Calculated properties

LaCr2B6 (space group Immm) by PBE => modulus of rigidity (G) 184 GPa, E-modulus 435 GPa
PdTeI (space group P4₂/mmc) by r²SCAN+rVV10 => modulus of rigidity (G) 18 GPa, E-modulus 45 GPa
TlGd₃N (space group Pm-3m) by r²SCAN => modulus of rigidity (G) 58.1 GPa, E-modulus 143 GPa
NpNa₄O₅ (space group I4/m) by r²SCAN => modulus of rigidity (G) 39.8 GPa, E-modulus 97 GPa
NiCu3Sb2 (space group P-4m2) by r²SCAN => modulus of rigidity (G) 42 GPa, E-modulus 112 GPa
NaTiTaO5 (space group P21/m) by r²SCAN => modulus of rigidity (G) 28.3 GPa, E-modulus 74 GPa
Zn₂NBr (space group Pna2₁) by r²SCAN+rVV10 => modulus of rigidity (G) 26 GPa, E-modulus 67 GPa
Sn₅Li₁₃ (space group P-3m1) by r²SCAN => modulus of rigidity (G) 26 GPa, E-modulus 61 GPa
PtCr₆Si (space group Pm-3) by r²SCAN => modulus of rigidity (G) 93 GPa, E-modulus 219 GPa
Au₂BaNaSb₂ (space group P-3m1) by r²SCAN+rVV10 => modulus of rigidity (G) 21 GPa, E-modulus 53 GPa
Zn₆Cu₆Ir₃Sc₂ (space group I4/mmm) by r²SCAN => modulus of rigidity (G) 54 GPa, E-modulus 145 GPa
SnIrNbLi (space group F-43m) by r²SCAN => modulus of rigidity (G) 52 GPa, E-modulus 140 GPa
Ir₂CrTiB₂ (space group P-62m) by r²SCAN => modulus of rigidity (G) 159 GPa, E-modulus 398 GPa
AlBeB (space group P-3m1) by r²SCAN => modulus of rigidity (G) 140 GPa, E-modulus 316 GPa
YPd2Si2 (space group P4/nmm) by r²SCAN => modulus of rigidity (G) 45 GPa, E-modulus 123 GPa
CdRuSc₂ (space group P4/mmm) by r²SCAN => modulus of rigidity (G) 43 GPa, E-modulus 113 GPa